Relaxed structures from a DFT study of the aqueous cleavage of the Si-C bond of SiF3-C6H5 (a cluster model of a low-k film, as made or after a plasma) by F⁻; 3 further explicit waters

They can include metastable forms and fragments. Learned potentials proposed many of the starting structures.

The reactants' complex (6 C, 4 F, 11 H, 3 O and 1 Si atoms, charge -1, singlet), relaxed in B3LYP-D4 in a continuum of water:
25
pbc="F F F"
F -1.709 -3.18 1.028
Si -1.284 -1.987 0.047
F -2.409 -0.883 0.296
F -1.493 -2.57 -1.42
C 0.409 -1.409 0.372
C 0.723 -0.871 1.638
C 2.011 -0.4 1.902
C 2.996 -0.464 0.909
C 2.696 -1.003 -0.346
C 1.409 -1.473 -0.617
F -3.215 1.613 -1.957
O -2.447 2.59 0.235
O 0.218 2.067 -0.111
O -0.895 0.463 -2.241
H -0.038 -0.813 2.421
H 2.247 0.019 2.883
H 4.003 -0.094 1.116
H 3.467 -1.055 -1.119
H 1.183 -1.885 -1.603
H -2.8 2.23 -0.649
H -2.658 3.535 0.236
H 0.495 1.475 0.605
H -0.725 2.294 0.094
H -1.801 0.876 -2.17
H -0.383 0.925 -1.548

The products' complex (6 C, 4 F, 11 H, 3 O and 1 Si atoms, charge -1, singlet), relaxed in B3LYP-D4 in a continuum of water:
25
pbc="F F F"
F 1.155 -2.295 -1.154
Si 0.825 -1.45 -2.622
F -0.768 -1.76 -2.379
F 0.449 -0.718 -4.097
C -0.375 2.002 1.482
C -0.535 1.913 0.095
C -1.42 0.977 -0.451
C -2.147 0.128 0.391
C -1.989 0.217 1.781
C -1.102 1.154 2.326
F 1.661 -2.615 -3.419
O 0.787 -1.641 1.456
O 2.569 0.223 0.464
O 1.562 -0.076 -2.098
H 0.035 2.573 -0.564
H -1.544 0.909 -1.534
H -2.838 -0.604 -0.034
H -2.561 -0.443 2.439
H -0.978 1.222 3.41
H 0.774 -1.964 0.531
H -0.06 -1.177 1.568
H 2.302 1.118 0.721
H 1.957 -0.371 0.959
H 1.923 -0.056 -1.18
H 0.318 2.733 1.907

An intermediate (6 C, 4 F, 11 H, 3 O and 1 Si atoms, charge -1, singlet), relaxed in B3LYP-D4 in a continuum of water:
25
pbc="F F F"
F 0.933 -2.679 2.539
Si 0.814 -1.969 1.059
F 1.97 -2.305 -0.08
F 1.875 -0.734 1.652
C -0.541 -0.749 0.653
C -1.332 -0.917 -0.502
C -2.308 0.02 -0.855
C -2.537 1.134 -0.04
C -1.779 1.309 1.123
C -0.785 0.383 1.456
F -0.056 -3.32 0.511
O 2.261 1.717 0.508
O 0.749 1.546 -1.783
O 1.809 -0.898 -2.629
H -1.175 -1.785 -1.145
H -2.896 -0.122 -1.766
H -3.306 1.864 -0.309
H -1.956 2.173 1.768
H -0.188 0.55 2.355
H 1.918 2.371 1.135
H 2.124 0.852 0.949
H 1.242 1.652 -0.933
H -0.165 1.355 -1.518
H 1.906 -1.407 -1.807
H 1.42 -0.04 -2.34

An intermediate (6 C, 4 F, 11 H, 3 O and 1 Si atoms, charge -1, singlet), relaxed in B3LYP-D4 in a continuum of water:
25
pbc="F F F"
F -0.303 1.824 -3.244
Si -0.416 0.603 -2.057
F -2.106 0.618 -2.285
F -0.171 -0.62 -3.198
C -0.537 -0.542 -0.522
C -1.552 -0.404 0.445
C -1.611 -1.224 1.579
C -0.654 -2.226 1.771
C 0.354 -2.399 0.816
C 0.406 -1.566 -0.308
F 1.305 0.803 -1.832
O 0.518 2.016 1.535
O 2.71 0.793 0.46
O -0.655 2.177 -0.835
H -2.315 0.368 0.321
H -2.409 -1.081 2.314
H -0.695 -2.869 2.655
H 1.104 -3.184 0.949
H 1.21 -1.719 -1.032
H -0.212 2.132 0.069
H 1.352 1.548 1.272
H 0.003 1.348 2.015
H 2.788 -0.122 0.77
H -0.356 3.001 -1.254
H 2.242 0.724 -0.403

An intermediate (6 C, 4 F, 11 H, 3 O and 1 Si atoms, charge -1, singlet), relaxed in B3LYP-D4 in a continuum of water:
25
pbc="F F F"
F 0.571 -0.474 -3.54
Si 0.002 -0.745 -2.016
F -1.6 -0.591 -2.626
F 1.654 -1.013 -1.531
C -0.186 0.688 -0.824
C -1.32 0.775 0.007
C -1.452 1.797 0.952
C -0.457 2.773 1.071
C 0.671 2.715 0.244
C 0.806 1.678 -0.684
F -1.754 -1.953 2.486
O 0.164 -2.661 1.176
O 2.26 -0.892 1.122
O -0.327 -2.32 -1.51
H -2.113 0.026 -0.076
H -2.335 1.834 1.595
H -0.559 3.576 1.805
H 1.45 3.477 0.328
H 1.705 1.64 -1.306
H 0.92 -2.032 1.294
H -0.955 -2.231 1.931
H 2.141 -0.848 0.149
H 1.991 -0.015 1.436
H -0.039 -2.61 0.209
H -1.238 -2.594 -1.693

A reactant or product on its own (6 C, 3 F, 5 H and 1 Si atoms, singlet), relaxed in B3LYP-D4 in a continuum of water:
15
pbc="F F F"
F 2.816 1.051 -1.56
Si 1.429 1.642 -1.027
F 0.762 2.333 -2.3
F 1.844 2.816 -0.029
C 0.343 0.411 -0.25
C 0.464 0.122 1.125
C -0.36 -0.838 1.716
C -1.31 -1.516 0.944
C -1.439 -1.237 -0.421
C -0.618 -0.278 -1.019
H 1.2 0.648 1.739
H -0.262 -1.056 2.782
H -1.954 -2.266 1.409
H -2.183 -1.766 -1.022
H -0.73 -0.066 -2.085
